## an O vacancy in a stack of monoclinic HfO2(010) between W(110) electrodes, 1.3 Å from the electrode's outer plane at interface 2, at a site bonded to 1 Hf + 3 W, 9.4×10¹³ per cm²
hybrid DFT (HSE06) results
remark: one site in one model
Bader electrons gained by the electrode from the defect: 0.98

## amorphous Al2O3 with 7.2 OH per nm², reaction Mo(cht)(CO)3 → Mo(cht)(CO)2* + CO (Mo(cht)(CO)3 = tricarbonyl(cycloheptatriene)molybdenum) at a full inhibitor layer of acetic acid (bound by AcOH + OH* → C2H3O2* + H2O; 5.4 per nm²), less one molecule per cell,, 1.11 nm² cell
r2SCAN+rVV10 results
remark: a spectator ligand has slipped on or left its metal; one patch of a glass that a learned potential made; the reference layer relaxed to a lower form; the slab has a lower form
Bader charge of the reacting O atom at the transition state: -1.70 e
Bader charge of the reacting Mo atom at the transition state: 1.41 e
Bader charge of the reacting C atom at the transition state: 1.13 e